Calculated properties

Calculations on an atomically thin sheet of CuO2Sn (space group P4mm) (2 layers thick) with PBE+D3(BJ) yield a work function of 5.12 eV.

With r2SCAN+D3(BJ), we obtain for a sheet of SnGeS4 (space group P2/m) (1 layer) (remark: doubtful: it includes the strain energy of another functional's geometry) an enthalpy of formation of -0.40 eV atom⁻¹.

Calculations on a (010)-oriented AlInN2 surface (space group Pmc2_1) (slab thickness = 17.3 Å) with DFT-r2SCAN yield an electron affinity of 3.93 eV.

With WC, we obtain for the (110) surface of Ta (space group Im-3m) (9.3 Å film) (remark: doubtful: it includes the strain energy of another functional's geometry) a surface energy of 2.54 J m-2. When Ta (Im-3m) is measured, the mean surface energy is 2.5 J/m² (solid-vapor, at the melting point).

Calculations on a (100)-oriented Ga2Ta3 surface (space group P4/mbm) (slab thickness = 10.3 Å) with DFT-PBEsol yield a density of states within about 0.2 eV of the Fermi energy of 0.665 states/eV per atom.

Calculations on the (110) surface of CuSn4 (space group Ccce) (8.3 Å film) with DFT-PBE (remark: doubtful: it includes the strain energy of another functional's geometry) yield a surface energy of 0.38 J m-2.

Calculations on a (11-20)-oriented N2TiZr surface (space group P-6m2) (slab thickness = 6.1 Å) with DFT-PBEsol yield a surface energy of 2.73 J m-2.

With MACE-MPA-0 (machine-learned potential), we obtain for zinc blende GeSi an average volume per atom of 21.7 A^3/atom.

With HSE06@PBE, we obtain for neutral V_{Te} in SSe2TeZn4 (space group P3m1) (32 atoms/cell) a calculated width of the largest electronic gap close to E_F of 1.485 eV and a calculated HOMO-LUMO gap of 1.485 eV.

With DFT-PBE, we obtain for Ag3Cl2F (space group I4/mmm) an average volume per atom of 20.2 A^3/atom.

Calculations on a (010)-oriented AlBN2 surface (space group Cm) (slab thickness = 6.7 Å) with DFT-PBE yield a calculated E_g^dir of 2.087 eV.

With DFT-PBEsol, we obtain for Au_{Ni} in Al3CoNi2 (space group P-3m1) (Au doping level: 25%) a lattice parameter along the a axis of 4.087 angstrom, a lattice constant c of 5.109 angstrom, a doped-site bond distance d_avg, averaged over the 8 nearest neighbours of 2.607 angstrom and a ΔV/V (per-atom volumes) of 6.260 %.